First-principles data

formula & space group & system & method & remark & result \\
\hline
orthorhombic NbRh & Pmma & - & PBEsol & not checked against measurements; the lattice has imaginary phonons at 295 K in one or more functionals & ballistic conductance per area (across the (111) plane) 1.06 ×10¹⁵ S/m²; ballistic conductance per area (mean over all planes) 0.957 ×10¹⁵ S/m² \\
orthorhombic SrPb & Cmcm & relaxed using the r2SCAN functional, c the shortest axis and b the longest & PBEsol & - & ballistic conductance per area (across the (111) plane) 0.257 ×10¹⁵ S/m² \\